DFT results

Within r²SCAN, CdRaSiS4 [Ama2] is found to have an electronic contribution to the dielectric constant of 4.48.

Within r2SCANh, scheelite-type barium tungstate [I4_1/a] is found to have an electronic contribution to the dielectric constant of 3.17, a min. optical phonon freq. (Γ point) of 63 1/cm and a maximum zone-center phonon frequency with LO-TO splitting of 955 1/cm.

Within r²SCAN, HfZnN2 [Pna2_1] is found to have an electronic contribution to the dielectric constant of 6.13, a min. optical phonon freq. (Γ point) of 90 1/cm, a maximum zone-center phonon frequency with LO-TO splitting of 753 1/cm and a mean wavenumber of the polar vibrational modes of 372 1/cm.

Tl3InSb2Te2Se4 [C2/m] was studied in r²SCAN, where its electronic contribution to the dielectric constant equals 17.20, its frequency of the lowest-lying optical mode equals 32 1/cm, its maximum zone-center phonon frequency with LO-TO splitting equals 191 1/cm, its largest principal refractive index equals 4.21 and its average In BEC equals 4.69 e.

Au2RbPO4 [I-42d] was studied in r²SCAN, where its electronic contribution to the dielectric constant equals 2.21, its min. optical phonon freq. (Γ point) equals 6 1/cm and its maximum zone-center phonon frequency with LO-TO splitting equals 1067 1/cm.

Within r2SCAN0, Lu2ZrO5 [Cmc21] is found to have an electronic contribution to the dielectric constant of 3.36, a min. optical phonon freq. (Γ point) of 85 1/cm and a maximum zone-center phonon frequency with LO-TO splitting of 787 1/cm.

Within r2SCANh, Ti3Bi2La2O12 [Aea2] is found to have an electronic contribution to the dielectric constant of 5.37, a min. optical phonon freq. (Γ point) of -121 1/cm and a maximum zone-center phonon frequency with LO-TO splitting of 866 1/cm.

Within r2SCANh, post-titanite CaGe2O5 is found to have an electronic contribution to the dielectric constant of 3.50, a min. optical phonon freq. (Γ point) of 125 1/cm and a maximum zone-center phonon frequency with LO-TO splitting of 811 1/cm.

Within r²SCAN, Nb4Ti4Ba4KRb3O24 [P3m1] is found to have an electronic contribution to the dielectric constant of 4.83, a min. optical phonon freq. (Γ point) of 24 1/cm, a maximum zone-center phonon frequency with LO-TO splitting of 856 1/cm and a mean wavenumber of the polar vibrational modes of 173 1/cm.

bismuth indate [Pnma] was studied in r2SCANh, where its electronic contribution to the dielectric constant equals 5.37, its min. optical phonon freq. (Γ point) equals 69 1/cm and its maximum zone-center phonon frequency with LO-TO splitting equals 612 1/cm.

Within r2SCANh, WTa2TiBa2O12 [P3] is found to have an electronic contribution to the dielectric constant of 3.71, a min. optical phonon freq. (Γ point) of 32 1/cm and a maximum zone-center phonon frequency with LO-TO splitting of 847 1/cm.

InSi2P [Pmm2] was studied in r²SCAN, where its electronic contribution to the dielectric constant equals 11.08.

YIrSeS2 [Pnma] was studied in HSE06+D3, where its electronic contribution to the dielectric constant equals 10.74, its min. optical phonon freq. (Γ point) equals 64 1/cm and its maximum zone-center phonon frequency with LO-TO splitting equals 403 1/cm.

Within r2SCAN0, K2Ba2TeO6 [C2/c] is found to have an electronic contribution to the dielectric constant of 3.03, a min. optical phonon freq. (Γ point) of 67 1/cm and a maximum zone-center phonon frequency with LO-TO splitting of 681 1/cm.

In experiments on SiO2 (α-quartz, P3121), the electronic permittivity is 2.4. silica [Ia-3d] was studied in GGA-PBEsol, where its electronic contribution to the dielectric constant equals 2.29, its min. optical phonon freq. (Γ point) equals 65 1/cm, its maximum zone-center phonon frequency with LO-TO splitting equals 1216 1/cm and its Reststrahlen band width (Re ε < 0) within 770–1250 cm⁻¹ equals 154 1/cm.

tantalum oxytribromide [P4_2/mnm] was studied in r²SCAN, where its electronic contribution to the dielectric constant equals 4.11, its min. optical phonon freq. (Γ point) equals 17 1/cm, its maximum zone-center phonon frequency with LO-TO splitting equals 761 1/cm and its mean wavenumber of the polar vibrational modes equals 56 1/cm.